Within DFT-r2SCAN, the (001) surface of TaTi4C5 in I4/m (4.3 Å film) is found to have a mean distance to the closest neighbouring atom of 2.109 angstrom, a geometric slab thickness excluding atomic radii of 2.213 angstrom and a minimum distance between any two atoms of 2.064 angstrom. The (110) surface of ZrAu2Al in Fm-3m (7.0 Å film) was studied in DFT-HSE06, where its mean density of states in a window of roughly ±0.2 eV centred on E$_F$ equals 0.610 states/eV per atom. Within r2SCAN+SOC, TaNbMo$_5$P$_7$ in P3m1 is found to have a mean density of states in a window of roughly ±0.4 eV centred on E$_F$ of 0.414 states/eV per atom. Rh substituting for Co in Sc2CoGa in P4/mmm (1 in 8) was studied in DFT-r2SCAN, where its substitutional energy equals -1.3 eV. The (010) face of Mn$_2$Fe$_3$Al$_3$ in Immm (7.9 Å thick) was studied in DFT-HSE06 (remark: doubtful), where its work function φ equals 4.7 eV. Zr6IrBiSb in P-6 was studied in DFT-PBEsol, where its cell volume per atom equals 22 Å³/atom. A thin film exposing the (001) face of Pt$_6$Ni$_2$Al (film thickness ~8 Å, plane indexed on the ordered lattice) was studied in rMS-RPBEl, where its magnetic moment equals 0.3 μB/atom. A neutral P monovacancy in In$_3$Ga$_2$P$_2$Sb$_3$ in C2 (30-atom supercell) was studied in DFT-PBEsol, where its calculated E$_{gap}$ (HOMO-LUMO) equals 0.000 eV. BeIn$_2$GeN$_4$ in I-42m was studied in AM05, where its calculated VBM–CBM gap equals 0.9 eV. Ca2Ga3Al in Cm was studied in DFT-r2SCAN, where its mean density of states in a window of roughly ±0.2 eV centred on E$_F$ equals 0.291 states/eV per atom. MgSc$_3$Ru$_2$ in P4/mmm was studied in DFT-r2SCAN, where its mean density of states in a window of roughly ±0.4 eV centred on E$_F$ equals 0.545 states/eV per atom. A neutral Zn monovacancy (site 2 of 2) in BeHg$_3$Zn$_2$Te$_6$ in Cm (36-atom supercell, elemental reference states) was studied in r2SCAN-L (remark: doubtful: it includes the strain energy of another functional's geometry), where its formation energy equals 1.8 eV.